Calculated properties

Compound, Symmetry, System, measured, Theory, Result
bismuth phosphate, "C2/c, #15", -, BiPO4 (P21/m): density = 6.323 g/cm³, DFT-r2SCAN, mass density 7.13 g/cm3; E_hull (compound itself excluded from the hull) 44 meV atom⁻¹; energy of cohesion 4.88 eV per atom
MgAuInS2, P4/nmm, -, -, r2SCAN+rVV10, cell volume per atom 19.2 Å³/atom
rhenium dinitride, "Fd-3m, #227", -, -, DFT-r2SCAN, enthalpy of formation 0.10 eV per atom
AlZr6Ge, "C2, #5", -, -, DFT-r2SCAN, net magnetization 0.00 Bohr magnetons per atom
L21 AlVFe2, -, -, -, DFT-r2SCAN, mass density 6.96 g/cm3; E_hull (compound itself excluded from the hull) -43 meV atom⁻¹; energy of cohesion 4.66 eV per atom
gallium, "P4_22_12, #94", non-spin-polarized, -, DFT-r2SCAN, enthalpy of formation 0.01 eV per atom
InRh4Fe3, "Im-3m, #229", -, -, DFT-r2SCAN, site magnetic moment (max.) 3.46 μ_B; μ0M 1.37 T; magnitude of the spin polarization at the Fermi level 74 %; FM stabilisation energy against the most favourable competing order 28 meV per magnetic atom
CoSc3As2, "Pnma, #62", "(201) surface, non-spin-polarized", -, DFT-r2SCAN, E_surf 1.35 J/m²
HfFeNiO5, "P2_1/c, #14", -, -, r2SCAN+U, calculated E_gap 0.53 eV
MoAl2O5, "Pnnm, #58", -, -, DFT-r2SCAN, mass density 4.06 g/cm3; E_hull (compound itself excluded from the hull) 85 meV atom⁻¹; energy of cohesion 6.15 eV per atom
WSn2O4, "P4_2/mcm, #132", -, -, r2SCAN+rVV10, mass density 6.58 g/cm3; E_hull (compound itself excluded from the hull) 202 meV atom⁻¹; energy of cohesion 5.40 eV per atom; total DOS at the Fermi energy 0.11 per eV per atom
BeThN2, I-42d, -, -, DFT-r2SCAN, modulus of elasticity in shear 55 GPa; modulus of elasticity 147 GPa
Sc2Sr2O5, "Pmma, #51", -, -, DFT-r2SCAN, cell volume per atom 14.4 Å³/atom
AuSbF2, "P-1, #2", -, -, r2SCAN+rVV10, cell volume per atom 17.4 Å³/atom
InAuTe2, "I-42m, #121", -, -, DFT-r2SCAN, mass density 6.74 g/cm3; E_hull (compound itself excluded from the hull) -18 meV atom⁻¹; energy of cohesion 2.92 eV per atom
AuSr3PO2, "P3, #143", -, -, DFT-r2SCAN, mass density 5.94 g/cm3; E_hull (compound itself excluded from the hull) 143 meV atom⁻¹; energy of cohesion 4.56 eV per atom; total DOS at the Fermi energy 0.13 per eV per atom
GaGeCO6, "P1, #1", -, -, r2SCAN+rVV10, mass density 3.97 g/cm3; E_hull (compound itself excluded from the hull) 49 meV atom⁻¹; energy of cohesion 5.19 eV per atom
BiCsSe2, "R-3m, #166", -, -, DFT-r2SCAN, optical dielectric constant calculated with r2SCAN 8.12
AlO4N, "F-43m, #216", -, -, DFT-r2SCAN, mass density 2.11 g/cm3; E_hull (compound itself excluded from the hull) 244 meV atom⁻¹; energy of cohesion 4.52 eV per atom
WNbGaO6, "P-42_1m, #113", -, -, DFT-r2SCAN, enthalpy of formation -2.37 eV per atom
Ni2Fe3Si3, "P6_3/mcm, #193", -, -, DFT-r2SCAN, site magnetic moment (max.) 2.30 μ_B; μ0M 0.00 T; magnitude of the spin polarization at the Fermi level 0.00 %; FM stabilisation energy against the most favourable competing order -23 meV per magnetic atom
Fe4HfSi2, "Pnnm, #58", (121) surface, -, DFT-r2SCAN, E_surf 2.27 J/m²
ZrK2Rb2Po4, "P23, #195", -, -, DFT-r2SCAN, mass density 4.57 g/cm3; E_hull (compound itself excluded from the hull) -7 meV atom⁻¹; energy of cohesion 3.01 eV per atom
L12 Fe3Ge, -, -, -, DFT-PBEsol, modulus of elasticity in shear 74 GPa; modulus of elasticity 198 GPa